With r²SCAN with HSE06 band edges, we obtain for interstitial H (H_{i}) in Ta2Pt3Se8 in Pbam (at the chemical potential limit most favorable to the defect) a defect formation energy at the valence band maximum (q = +1) of 0.15 eV and a defect formation energy at the valence band maximum (q = 0) of 1.28 eV.